DFT results

HSE predicts that Sn₃Se₂Te (space group P2₁/m) (lattice fixed to that of Pb₃Se₂Te) has a calculated E_g of 0.54 eV.
HISS+SOC predicts that HfTiTe4 (space group P2/m) (at 1.5 GPa) has a calculated E_g of 0.00 eV.
r2SCAN-L gives Ba₄C₃F (space group Pm3̄m) a calculated E_g of 0.00 eV.
HSE gives TiSi₃O₈ (space group C2/m) a calculated E_g of 3.56 eV.
HSE gives Zr₃TiSi₄ (space group Pm) a calculated E_g of 0.00 eV.
DD-r2SCANH gives ZnTe (-0.8% axial strain in the [111] direction) a calculated E_g of 2.47 eV. In the lab, unstrained ZnTe (F-43m) shows a band gap of 2.28 eV (298 K).
GGA-PBEsol gives Cd3Pt4Ag (space group I4/mmm) a calculated E_g of 0.00 eV.
HISS+SOC gives GaAlB₂As₄ (space group Amm2) a calculated E_g of 1.50 eV.
PBEsol+DMFT predicts that WMoAl10 (space group P312) has a calculated E_g of 0.00 eV.
DD-RSH-CAM+SOC gives In₂GaAlSe₄ (space group C2) a calculated E_g of 1.93 eV.
AM05 predicts that K2NiF4-type Ba₂RuO₄ (space group I4/mmm) has a calculated E_g of 0.00 eV.
HSE gives Hf2Mo (space group P4/mmm) a calculated E_g of 0.00 eV.
GW (G0W0@HSE06) predicts that ScAl₃N₄ (space group Amm2) has a calculated E_g of 4.56 eV.
r2SCAN0+SOC gives LuIn₂AuO₆ (space group P1̄) a calculated E_g of 4.38 eV.
HISS predicts that V6Mo3MnCr2 (space group Cmmm) has a calculated E_g of 0.00 eV.
GGA-PBEsol gives ZrGe₄SiN₈ (space group R3m) a calculated E_g of 1.40 eV.